DFT results

We ran HSE03 on BiSb$_{3}$Se$_{4}$Te$_{2}$ in Cm and found that its calculated band gap is 0.9 eV.